Computed values

r2SCAN with HSE06 band edges run on rhombohedral rubidium lutetium oxide RbLuO2 (No. 166), interstitial hydrogen atom finished: (+/−) charge transition level above the VBM = 3.45 eV, (+/−) charge transition level below the CBM = 1.57 eV
r2SCAN+rVV10 with HSE06 band edges run on triclinic ScPSe3S (No. 2), selenium-site bromine, site 2i at 0.41 0.26 0.37 finished: number of unpaired electrons (q = +1) = 0.00, number of unpaired electrons (q = 0) = 1, number of unpaired electrons (q = -1) = 0.00